DFT results

In3Y5 in I4/mcm by r2SCAN → Y-4d N(EF) per eV per Y atom 0.60, In-5s N(EF) per eV per In atom 0.014, In-5p N(EF) per eV per In atom 0.31
Ir9Sc2La in R-3m by r2SCAN → La-5d N(EF) per eV per La atom 0.45, La-4f N(EF) per eV per La atom 0.10, Sc-3d N(EF) per eV per Sc atom 0.43, Ir-5d N(EF) per eV per Ir atom 1.21
Ca4CuAu in C2/c by r2SCAN → Ca-3d N(EF) per eV per Ca atom 0.59, Cu-3d N(EF) per eV per Cu atom 0.043, Au-5d N(EF) per eV per Au atom 0.033
Zr2AgGa3 in Cm by r2SCAN → Zr-4d N(EF) per eV per Zr atom 0.72, Ag-4d N(EF) per eV per Ag atom 0.065, Ga-4s N(EF) per eV per Ga atom 0.014, Ga-4p N(EF) per eV per Ga atom 0.13
PdCsSe in C2/m by r2SCAN+rVV10 → Pd-4d N(EF) per eV per Pd atom 0.31, Se-4p N(EF) per eV per Se atom 0.34
InAuAg2Ca4 in R-3m by r2SCAN → Ca-3d N(EF) per eV per Ca atom 0.37, Ag-4d N(EF) per eV per Ag atom 0.029, Au-5d N(EF) per eV per Au atom 0.038, In-5s N(EF) per eV per In atom 0.021, In-5p N(EF) per eV per In atom 0.81
Au12CuMg3 in P4/mmm by r2SCAN → Cu-3d N(EF) per eV per Cu atom 0.070, Au-5d N(EF) per eV per Au atom 0.10
InAu2Ba3 in P4/mmm by r2SCAN → Ba-5d N(EF) per eV per Ba atom 0.77, Au-5d N(EF) per eV per Au atom 0.046, In-5s N(EF) per eV per In atom 0.054, In-5p N(EF) per eV per In atom 1.09
Pt2LaB in P6222 by r2SCAN → La-5d N(EF) per eV per La atom 0.40, La-4f N(EF) per eV per La atom 0.036, Pt-5d N(EF) per eV per Pt atom 0.12, B-2p N(EF) per eV per B atom 0.20
Pd5CdSe in P4/mmm by r2SCAN → Pd-4d N(EF) per eV per Pd atom 0.29, Cd-4d N(EF) per eV per Cd atom 0.005, Se-4p N(EF) per eV per Se atom 0.48
Ta4Nb3Pd in P4/mmm by r2SCAN → Ta-5d N(EF) per eV per Ta atom 0.87, Nb-4d N(EF) per eV per Nb atom 0.88, Pd-4d N(EF) per eV per Pd atom 0.29
Ga2Cu2PdNiZr2 in P-4m2 by r2SCAN → Zr-4d N(EF) per eV per Zr atom 0.61, Ni-3d N(EF) per eV per Ni atom 0.41, Pd-4d N(EF) per eV per Pd atom 0.15, Cu-3d N(EF) per eV per Cu atom 0.13, Ga-4s N(EF) per eV per Ga atom 0.012, Ga-4p N(EF) per eV per Ga atom 0.23
Mg4Al3 in P6/mmm by r2SCAN → Al-3p N(EF) per eV per Al atom 0.41
In2Zn2F7 in C2/m by r2SCAN → Zn-3d N(EF) per eV per Zn atom 0.002, In-5s N(EF) per eV per In atom 0.63, In-5p N(EF) per eV per In atom 0.045, F-2p N(EF) per eV per F atom 0.047
Co2BaP2 in I4/mmm by r2SCAN → Ba-5d N(EF) per eV per Ba atom 0.36, Co-3d N(EF) per eV per Co atom 0.59, P-3p N(EF) per eV per P atom 0.31
InPt3Mg3 in R-3m by r2SCAN → Pt-5d N(EF) per eV per Pt atom 0.29, In-5s N(EF) per eV per In atom 0.12, In-5p N(EF) per eV per In atom 0.41
Fe2Sc2C3 in C2/m by r2SCAN → Sc-3d N(EF) per eV per Sc atom 0.35, Fe-3d N(EF) per eV per Fe atom 0.54, C-2p N(EF) per eV per C atom 0.14
CaLa5Te6 in C2/m by r2SCAN+rVV10 → Ca-3d N(EF) per eV per Ca atom 0.23, La-5d N(EF) per eV per La atom 0.90, La-4f N(EF) per eV per La atom 0.20, Te-5s N(EF) per eV per Te atom 0.003, Te-5p N(EF) per eV per Te atom 0.061
PdSrGeSi2 in I4mm by r2SCAN → Sr-4d N(EF) per eV per Sr atom 0.18, Pd-4d N(EF) per eV per Pd atom 0.19, Ge-4s N(EF) per eV per Ge atom 0.026, Ge-4p N(EF) per eV per Ge atom 0.31, Si-3p N(EF) per eV per Si atom 0.32
MnAgOTe in P4/nmm by r2SCAN → Ag-4d N(EF) per eV per Ag atom 0.080, Mn-3d N(EF) per eV per Mn atom 0.22, O-2p N(EF) per eV per O atom 0.13, Te-5s N(EF) per eV per Te atom 0.007, Te-5p N(EF) per eV per Te atom 0.42
Mg2BaLi2Ge2 in R-3m by r2SCAN → Ba-5d N(EF) per eV per Ba atom 0.15, Ge-4s N(EF) per eV per Ge atom 0.001, Ge-4p N(EF) per eV per Ge atom 0.079
YbEr2Se4 in Pnma by r2SCAN+rVV10 → Er-5d N(EF) per eV per Er atom 0.009, Yb-5d N(EF) per eV per Yb atom 0.007, Yb-4f N(EF) per eV per Yb atom 2.44, Se-4p N(EF) per eV per Se atom 0.004
Sr2Ga3Ge in Fmmm by r2SCAN → Sr-4d N(EF) per eV per Sr atom 0.30, Ga-4s N(EF) per eV per Ga atom 0.002, Ga-4p N(EF) per eV per Ga atom 0.17, Ge-4s N(EF) per eV per Ge atom 0.003, Ge-4p N(EF) per eV per Ge atom 0.17
WV12Si3 in Pmmm by r2SCAN → V-3d N(EF) per eV per V atom 1.07, W-5d N(EF) per eV per W atom 0.21, Si-3p N(EF) per eV per Si atom 0.12